compound & case & method & remark & thermochemical threshold energy at 0 K [eV] \\
\hline
the gas-phase dissociative electron attachment e⁻ + AlBrI2 → AlBrI⁻ + I & - & PBE0-D3(BJ)//ωB97X-D3(BJ) & not checked against measurements & 0.84 \\
gas-phase dissociative electron attachment e⁻ + SnCl3(StBu) → SnCl3 + StBu⁻ & - & ωB97M-V//ωB97X-D3(BJ) & not checked against measurements & 0.81 \\
the gas-phase dissociative ionization e⁻ + Cr(CO)5 → Cr(CO)4⁺ + CO + 2 e⁻ & - & ωB97M-V//ωB97X-D3(BJ) & far from the other functionals; a ground state's spin is unsure & 7.79 \\
HCS + H⁺ + 2e⁻ channel in the electron ionization of gas-phase H$_{2}$CS & - & PBE0-D3(BJ)//ωB97X-D3(BJ) & not checked against measurements & 17.43 \\
gas-phase ion-pair formation e⁻ + MoCpMe(CO)3 → MoCp(CO)3⁺ + CH3⁻ + e⁻ & - & r²SCAN-D4//ωB97X-D3(BJ) & not checked against measurements & 9.33 \\
dipolar dissociation (DD) channel e⁻ + GeOI → O⁻ + [GeI]⁺ + e⁻ (gas phase) & - & B2GP-PLYP-D3(BJ)//ωB97X-D3(BJ) & not checked against measurements & 9.83 \\
the gas-phase dissociative electron attachment e⁻ + Ti(OtBu) → Ti⁻ + OtBu & - & CCSD(T)//ωB97X-D3(BJ) & not checked against measurements; a ground state's spin is unsure; spin-contaminated & 4.33 \\
gas-phase negative ion formation via e⁻ + SbHCl$_{2}$ → SbCl$_{2}$⁻ + H & - & PBE0-D3(BJ)//ωB97X-D3(BJ) & not checked against measurements; a ground state's spin is unsure & 0.71 \\
gas-phase dissociative ionization e⁻ + WCl5(NHMe2) → WCl5 + HNMe2⁺ + 2 e⁻ & - & r²SCAN-D4//ωB97X-D3(BJ) & not checked against measurements & 9.23 \\
gas-phase negative ion formation via e⁻ + WF$_{2}$Cl$_{3}$ → WFCl$_{3}$⁻ + F & - & CCSD(T)//ωB97X-D3(BJ) & not checked against measurements & 2.23 \\
the gas-phase dissociative ionization e⁻ + InMe2(SMe) → InMe2⁺ + SMe + 2 e⁻ & - & r²SCAN-D4//ωB97X-D3(BJ) & not checked against measurements & 8.89 \\
gas-phase ion-pair formation e⁻ + RhMe(CO)3 → RhMe(CO)2⁻ + CO⁺ + e⁻ & - & B2GP-PLYP-D3(BJ)//ωB97X-D3(BJ) & not checked against measurements & 14.08 \\
gas-phase dissociative ionization e⁻ + Zr(MeCp)2Me(OMe) → Zr(MeCp)2Me⁺ + OCH3 + 2 e⁻ & - & PBE0-D3(BJ)//ωB97X-D3(BJ) & not checked against measurements & 9.68 \\
GaCl$_{2}$(OH$_{2}$) + Cl⁺ + 2e⁻ channel in the electron ionization of gas-phase GaCl$_{3}$(OH$_{2}$) & - & PBE0-D3(BJ)//ωB97X-D3(BJ) & not checked against measurements & 17.22 \\
the gas-phase dissociative electron attachment e⁻ + SO2F2 → SO2F⁻ + F & - & ωB97M-V//ωB97X-D3(BJ) & not checked against measurements & 0.62 \\
the gas-phase dissociative electron attachment e⁻ + SiF4(NH3) → SiF4⁻ + NH3 & - & ωB97M-V//ωB97X-D3(BJ) & not checked against measurements & 0.68 \\
gas-phase dissociative ionization e⁻ + MoCp(CO)2 → Mo(CO)2 + Cp⁺ + 2 e⁻ & - & B2GP-PLYP-D3(BJ)//ωB97X-D3(BJ) & not checked against measurements; a ground state's spin is unsure & 12.80 \\
gas-phase dissociative ionization e⁻ + Cu(acac)(PF3) → Cu(acac)⁺ + PF3 + 2 e⁻ & acac: acetylacetonato & ωB97M-V//ωB97X-D3(BJ) & not checked against measurements; the double hybrid and the other functionals disagree & 9.06 \\
gas-phase dissociative ionization e⁻ + 1-C6H12 → CH2CHCH2CH2⁺ (rearranged) + C2H5 + 2 e⁻ & parent molecule: 1-hexene & PBE0-D3(BJ)//ωB97X-D3(BJ) & - & 10.23 \\
the gas-phase dissociative ionization e⁻ + Co(acac)3 → Co(acac)2⁺ + acac + 2 e⁻ & acac: acetylacetonato & r²SCAN-D4//ωB97X-D3(BJ) & not checked against measurements & 9.45 \\
gas-phase dissociative ionization e⁻ + HfCl(NMe2)3 → Hf(NMe2)3 + Cl⁺ + 2 e⁻ & - & B2GP-PLYP-D3(BJ)//ωB97X-D3(BJ) & not checked against measurements & 18.61 \\
gas-phase dissociative ionization e⁻ + TiF(NMe2) → Ti(NMe2)⁺ + F + 2 e⁻ & - & r²SCAN-D4//ωB97X-D3(BJ) & not checked against measurements & 12.44 \\
the gas-phase dissociative electron attachment e⁻ + RhCl4 → RhCl3 + Cl⁻ & - & PBE0-D3(BJ)//ωB97X-D3(BJ) & not checked against measurements; a ground state's spin is unsure & -1.47 \\
gas-phase dissociative electron attachment e⁻ + HfCl2(NEtMe) → HfCl(NEtMe) + Cl⁻ & - & PBE0-D3(BJ)//ωB97X-D3(BJ) & not checked against measurements; the spin-orbit correction may lower a closed shell slightly too much & 1.73 \\